First-principles data

With MVS, we obtain for Sc6MnZnN2 (space group R32) a net magnetic moment μ of 0.5 μB per atom. Calculations on a neutral vacant Zn site (3-fold site) in LaZn3N3 (lanthanum zinc nitride) (space group P63/mmc, #194) (42-atom cell) with r²SCAN yield an average outward displacement of the defect's nearest neighbors of 0.201 Å and a largest atomic shift in the host crystal of 0.201 Å. With GGA-PBEsol, we obtain for the (110) surface of MnFe8 (space group I4/mmm) (5.9 Å film) a ⟨dNN⟩ of 2.393 Å, a film thickness (nucleus to nucleus) of 3.937 Å and a minimum atomic pair distance r_min of 2.362 Å. With HSE, we obtain for ordered Mg0.75Cd0.25S (space group P-43m, #215) a D_calc of 2.787 g cm⁻³, a ⟨dNN⟩ of 2.465 Å, an a of 5.717 Å, a mean Cd–neighbor distance (4 nearest neighbors) of 2.541 Å and a mean Mg–neighbor distance (4 nearest neighbors) of 2.454 Å.